{"formula": "monoclinic hafnium oxide", "sg": "P2_1/c, #14", "case": "native hafnium interstitial, charge -1, spin 1/2, about C1 symmetry, nucleus: O with 4 Hf at 2.14 to 2.28 Å, 3.55 Å from the atom with the most spin", "xc": "HSE06", "a_iso(¹⁷O) [MHz]": -4.93, "anisotropic part b of the ¹⁷O hyperfine interaction (A∥ = a_iso + 2b) [MHz]": -3.64, "eQV_zz/h at the ¹⁷O nucleus [MHz]": 0.43, "electric field gradient asymmetry parameter": 0.71, "spin-up minus spin-down electron count in the atom's Voronoi cell [electrons]": 0.044, "PAW-sphere s spin population of the atom [electrons]": 0.001}